DFT results

Compound & Space group & System & measured & Method & Result \\
\hline
Ba5Hf12N18 & P-31m & (0001) surface & - & DFT (LDA) & surface energy 0.78 J/m² \\
Ta2NbCo3Si3 & Imm2, orthorhombic & (100) face, spin polarisation off & - & DFT (r2SCAN) & surface energy 2.98 J/m² \\
lithium metagallate (LiGaO2) & I-42d, tetragonal & - & LiGaO2 (Pna21): band gap = 5.2 eV; LiGaO2 (orthorhombic, class 2mm, Pna21): density = 4.19 g/cm³ & hybrid DFT (HSE06) & calculated Eg (direct) 5.08 eV; crystal density 4.19 g/cm^3; energy relative to competing phases 18 meV per atom \\
CoRuAl2 & Fm-3m, cubic & - & - & DFT (r2SCAN) & crystal density 7.17 g/cm^3; energy relative to competing phases -13 meV per atom; cohesive energy Ec 5.19 eV atom⁻¹; electronic DOS g(EF) 0.28 per eV per atom \\